Computed values

| compound | symmetry | case | functional | remark | result |
|---|---|---|---|---|---|
| NiCo₂GeSi₂ | P4mm | - | r²SCAN | - | min. optical phonon freq. at Γ (imag. as negative) 72.75 cm^-1 |
| MgIn₂ | R32 | - | r²SCAN | doubtful | electronic DOS in a window of about ±0.2 eV centered on the Fermi energy 0.374 states/eV per atom |
| ZrPt2Cu | I4/mmm | on the lattice of TiPt2Cu | HSE06 | without LO-TO splitting | highest phonon wavenumber at q = 0 (without LO–TO splitting) 248 cm^-1 |
| TaGeSi | Fdd2 | - | HSE06 | - | formation energy per atom -0.3 eV per atom |
| Cd₂OSe | P3m1 | at 1 GPa | r2SCAN+D3(BJ) | - | average volume per atom 21 A^3/atom |
| Pt₂ZnGa₂ | P3̄m1 | - | PBEsol | - | basal-plane ρλ 10.19 10⁻¹⁶ Ω m²; ρλ figure of merit for c-axis transport 14.31 10⁻¹⁶ Ω m²; Poisson's ratio (Voigt–Reuss–Hill average) 0.358; longitudinal wave speed cL in a polycrystal 4.245 km s⁻¹; transverse acoustic velocity vT in polycrystalline form 1.996 km s⁻¹; ΘD (elastic) 265.5 K |
| GaIn₂BP₄ | Pm | - | LAK | doubtful: it includes the strain energy of another functional's geometry | formation energy per atom -0.3 eV per atom |
| MgTe | F-43m | - | PBEsol on HSE06 bands + SOC | - | direction-averaged μe at 300 K 436.3 cm²/Vs; electron mobility μn (avg. in strained plane, T = 300 K) 436.3 cm²/Vs; 300 K electron mobility, perpendicular to the plane of strain 436.3 cm²/Vs; isotropically averaged hole mobility (T = 300 K) 30.56 cm²/Vs; mean μp within the strained plane at T = 300 K 30.56 cm²/Vs; 300 K hole mobility in the direction normal to the strained plane 30.56 cm²/Vs |
| Ca₂RuZnO₆ | I4/m | on the lattice of Sr2RuZnO6 | HSE06 | - | net spin moment 0.2 μB/atom |
| MgAg₂Cu | I4/mmm | +2.4% biaxial strain in the (110) plane | PET-OMAD-S (machine-learned potential) | without LO-TO splitting | highest phonon wavenumber at q = 0 (without LO–TO splitting) 253 cm^-1 |
| Ti₃Pt₂PdIn₂Al | Amm2 | - | PBEsol | - | min. optical phonon freq. at Γ (imag. as negative) 69.08 cm^-1 |
| LaSi₂NbO₈ | I4̄ | - | LDA | - | theoretical lowest direct band-gap energy E_dir 2.379 eV |
| Ba₂CaSe₃ | P3̄m1 | - | PBEsol | - | average volume per atom 32 A^3/atom |
| D03 Fe₃Ga | - | at 4 GPa | PBEsol+DMFT | - | largest screened d-shell local moment in the paramagnetic phase 2.322 μB; maximum instantaneous local moment of a d shell 2.609 μB |
| CdAl₄As₄S | R3m | - | PBEsol | - | ΘD (elastic) 343.5 K |
| RbK₂P | Fm3̄m | - | BEEF-vdW | doubtful | hole effective mass (harmonic mean over directions) 1.332 mₑ |